DFT results

* triclinic CaMg7Si8As16 in P1, no. 1: HSE06 calculated band gap 2.09 eV
* tetragonal TaCoIr2 in P4/mmm, no. 123: r2SCAN incompressibility 279 GPa